Calculated properties

* C2H2 adsorbed on the Mo (110) facet: rev-vdW-DF2 (remark: this method missed its lab check) energy of adsorption (negative = exothermic) -4.13 eV, E_form using CH4 gas and H2 gas as references 0.37 eV
* amorphous In-Ga-Zn oxide (In:Ga:Zn = 2:1:2), O atom (bonded to 1 In and 2 Ga; 3.84 Å from the defect) at interstitial H (charge -1; as a hydroxyl; nearest metals Ga at 2.5 Å, Ga at 2.6 Å, Zn at 2.7 Å, Zn at 2.7 Å and Zn at 3.0 Å): DFT-r2SCAN (remark: not checked against measurements; a learned potential made the glass; it may ionize in a larger cell; metals trap two of the electrons, and in HSE06 such forms are almost never as stable as charge +1; includes a lasting rearrangement of the glass; without the cell's charged background, about 0.2 eV higher per unit of positive charge; with the core hole its sign may differ) initial-state chemical shift of the O 1s binding energy from its mean in the defect-free film 0.20 eV, initial-state ΔBE(O 1s) vs. the same atom without the defect 0.18 eV
* polar orthorhombic ZrO2 (space group Pca2_1) with 6.25% of the cations replaced by Al and 6.25% by Ta, stress-free boundary conditions, one quasirandom Zr28Al2Ta2O64 simulation cell, whole-cell polarization switching that swaps polar and spacer layers: DFT (LDA) (remark: not checked against measurements) total energy change on polarization reversal with the dopant configuration frozen 9.1 meV per formula unit, spontaneous polarization P_s (half the switched charge along c) 51.4 μC/cm2
* one Pd atom on free-standing monolayer 1H-WSe2 with a vacancy of one W and three of its Se neighbours (cut from the upper face), where it lands from below: r2SCAN+rVV10 Bader charge on the Pd atom -0.06 e, Hirshfeld magnetic moment of Pd 0.00 Bohr magnetons, total magnetic moment 0 Bohr magnetons, nearest-neighbour Pd–Se distance 2.42 Å, nearest-neighbour Pd–W distance 2.70 Å
* a-Ta2O5 (4.7 OH/nm²), reaction O-H* + Ru(tmm)(CO)3 → O-Ru(CO)3(tmm·H)* (Ru(tmm)(CO)3 = tricarbonyl(trimethylenemethane)ruthenium) at a full inhibitor layer of (dimethylamino)trimethylsilane (bound by SiMe3(NMe2) + H* → SiC3H9* + C2H7N; 3.9 per nm²), cell footprint 1.27 nm², gas pressure set to 10 Pa: transition-state theory on rev-vdW-DF2//r2SCAN+rVV10 (remark: not checked against measurements; a structure isn't fully relaxed; from a constrained structure, not a true saddle; one patch of a glass that a learned potential made; the final products' energy is unknown; the slab has a lower form; with estimated vibrations) common logarithm of the net per-site reaction rate in s⁻¹ at 150 °C, competition from other reactions ignored -69.9, common logarithm of the net per-site reaction rate in s⁻¹ at 250 °C, competition from other reactions ignored -56.6, common logarithm of the net per-site reaction rate in s⁻¹ at 350 °C, competition from other reactions ignored -47.7
* O-transfer step from adsorbed CCHCHCO to the Rh(211) surface, CCHCHCO* → CCHCHC* + O*: harmonic transition-state theory on rev-vdW-DF2 (remark: this method missed its lab check on barriers) base-10 logarithm of the forward reaction rate constant in s⁻¹ at 200 °C 2.3, base-10 logarithm of the forward reaction rate constant in s⁻¹ at 300 °C 4.1, base-10 logarithm of the forward reaction rate constant in s⁻¹ at 400 °C 5.4, base-10 logarithm of the per-site reverse rate constant in s⁻¹ at 300 °C and unit coverages 2.3
* atomic bromine adsorbed on tungsten (110): detailed balance with unit sticking on r2SCAN+rVV10//rev-vdW-DF2 (remark: the same calculation in rev-vdW-DF2 missed its lab check on binding energies) log10(k_d/s⁻¹) for desorption at 200 °C -29.1, log10(k_d/s⁻¹) for desorption at 300 °C -21.5, log10(k_d/s⁻¹) for desorption at 400 °C -16.2
* a-HfO2 (6.7 OH/nm²), reaction O-H* + Hf(MeCp)2Me2 → O-Hf(MeCp)Me2* + MeCpH (Hf(MeCp)2Me2 = dimethylbis(methylcyclopentadienyl)hafnium) at a full inhibitor layer of aniline (bound by aniline + OH* → C6H6N* + H2O; 4.2 per nm²), cell footprint 1.19 nm², gas pressure set to 10 Pa: transition-state theory on optB88-vdW//r2SCAN+rVV10 (remark: not checked against measurements; crowded by its periodic images; from a constrained structure, not a true saddle; one patch of a glass that a learned potential made; the final products' energy is unknown; with estimated vibrations) common logarithm of the net per-site reaction rate in s⁻¹ at 150 °C, competition from other reactions ignored -70.0, common logarithm of the net per-site reaction rate in s⁻¹ at 250 °C, competition from other reactions ignored -57.1, common logarithm of the net per-site reaction rate in s⁻¹ at 350 °C, competition from other reactions ignored -48.4
* second transition state in the aqueous cleavage of the Si-N bond of SiF3-N(SiH3)2 (a cluster model of silicon nitride) by HO2⁻ (keeping its O-O bond), 3 further explicit waters, etchant at 1 mol/L, associative path; at this point: Si-O forms: B3LYP-D4/C-PCM Si(central)–N(leaving) bond length 1.768 Å, abs(ν_imag) 67 cm⁻¹, length of the partially formed Si-O bond 2.823 Å, angle θ between the incipient bond and the bond to the leaving group (LG) 83 deg
* the (21-34) twin boundary in WC-type TaN: RPBE (remark: not checked against measurements; a lower structure may exist) GB energy 2.752 J m⁻²
* In2O3 with an amorphous structure, O atom (neighbours In at 2.06 Å (which has 6 O), In at 2.06 Å (6 O), In at 2.10 Å (6 O)), pristine structure from quench run 3: LAK ΔSCF on r2SCAN geometries (remark: not checked against measurements; a learned potential made the glass) O 1s core-level binding energy shift relative to the O average in the defect-free film -0.56 eV
* Sn-O bond-breaking step in wet etching of a tin-oxo resist by aqueous NH3 (cluster model Sn(CH3)(OH)2-OSn(OH)2CH3), 1 M etchant, 3 extra explicit solvent waters, competing path to the lowest found, bond from metal to incoming group forms first: PBE0-D3(BJ)/SMD//B3LYP-D4 (remark: this method missed its lab check; the metal has fewer neighbors than in many solids, so may react far more easily than its film; the metal may hold too few waters; ωB97M-V's barriers on metals are below measured ones; forms with a further bridge, which can be much lower, were left out) maximum Gibbs energy rise from the reactants or any minimum to a later transition state at 25 °C 26.4 kJ mol⁻¹
* low-density amorphous InGaZnO4 (5.24 g/cm³), O atom (bonded to 1 In, 1 Ga and 1 Zn; 2.84 Å from the defect) at an O vacancy holding one H (charge +1; as H on metal; the missing O was bonded to 1 In, 1 Ga and 1 Zn; nearest metals Ga at 1.5 Å, Zn at 2.4 Å, In at 3.3 Å, Zn at 3.4 Å and Zn at 3.4 Å): DFT-r2SCAN (remark: such values missed their lab check; a learned potential made the glass) ¹⁷O quadrupolar coupling constant C_Q 5.56 MHz, quadrupolar asymmetry parameter η_Q 0.09
* a-SiO2 with 4.1 OH/nm², reaction O-H* + O-Zr(NMe2)3* → (O)2Zr(NMe2)2* + HNMe2 (later ligand exchange; following O-H* + Zr(NMe2)4 → O-Zr(NMe2)3* + HNMe2; the grafted Zr is bonded to one O of the surface), periodic surface cell, 1.45 nm²: r2SCAN+rVV10 (remark: one patch of a glass that a learned potential made) transition-state Bader charge of the reacting O atom -1.53 e, transition-state Bader charge of the reacting H atom 0.60 e, transition-state Bader charge of the reacting Zr atom 2.42 e, transition-state Bader charge of the reacting N atom -1.25 e
* atomic Ru adsorbate on the RuAl(100) surface with Al termination: rev-vdW-DF2 shortest adsorbate-to-substrate Ru–Al bond distance 2.46 Å, shortest bond from adsorbate Ru to surface Ru 2.99 Å
* three-coordinated Si defect (2 × Si, 1 × O neighbors) near the interface of Si(001) with a SiO2/HfO2 stack, SiO2 next to the Si, 0.6 Å into the Si from interface 1, the upper (001) face of Si against SiO2, Fermi level at the VBM of Si, against H2 molecules: HISS (remark: one site in one model; not checked against measurements) formation energy starting from the H-saturated site, charge state q = +1 0.83 eV, formation energy starting from the H-saturated site, charge state q = 0 1.34 eV, formation energy starting from the H-saturated site, charge state q = -1 3.02 eV